{"formula": "gas-phase ion-pair formation e⁻ + Ti(NH2)2(NMe2) → Ti(NH2)2⁻ + NMe2⁺ (rearranged) + e⁻", "xc": "B2GP-PLYP-D3(BJ)//ωB97X-D3(BJ)", "remark": "not checked against measurements; spin-contaminated", "thermodynamic threshold energy at 0 K [eV]": 9.10}
{"formula": "gas-phase dissociative electron attachment e⁻ + Ti(NMe2)3(SMe) → Ti(NMe2)2(SMe)⁻ + NMe2", "xc": "ωB97M-V//ωB97X-D3(BJ)", "remark": "not checked against measurements", "thermodynamic threshold energy at 0 K [eV]": 2.69}
{"formula": "gas-phase dissociative ionization e⁻ + Nb(O)HEt2 → Nb(O)Et2⁺ + H + 2 e⁻", "xc": "PBE0-D3(BJ)//ωB97X-D3(BJ)", "remark": "not checked against measurements", "thermodynamic threshold energy at 0 K [eV]": 9.30}
{"formula": "gas-phase dissociative ionization e⁻ + ScCp2(SiH3) → ScCp2 + SiH3⁺ + 2 e⁻", "xc": "ωB97M-V//ωB97X-D3(BJ)", "remark": "not checked against measurements", "thermodynamic threshold energy at 0 K [eV]": 10.44}
{"formula": "gas-phase dissociative ionization e⁻ + MgCp(iPr) → Mg(iPr) + Cp⁺ + 2 e⁻", "xc": "B2GP-PLYP-D3(BJ)//ωB97X-D3(BJ)", "remark": "not checked against measurements", "thermodynamic threshold energy at 0 K [eV]": 11.76}
{"formula": "gas-phase dissociative ionization e⁻ + PGMEA → CH3OCH2C(CH3)OC(O)CH3 + H⁺ + 2 e⁻", "case": "parent molecule: 1-methoxy-2-propyl acetate", "xc": "CCSD(T)//ωB97X-D3(BJ)", "thermodynamic threshold energy at 0 K [eV]": 17.83}
{"formula": "gas-phase dissociative electron attachment e⁻ + La(OEt)3 → La(OEt)2⁻ + OEt", "xc": "ωB97M-V//ωB97X-D3(BJ)", "remark": "not checked against measurements; a structure keeps a stray imaginary mode", "thermodynamic threshold energy at 0 K [eV]": 4.00}
{"formula": "gas-phase dissociative electron attachment e⁻ + SeCl(NHtBu) → SeCl⁻ + NHtBu", "xc": "r2SCAN-D4//ωB97X-D3(BJ)", "remark": "not checked against measurements", "thermodynamic threshold energy at 0 K [eV]": 0.09}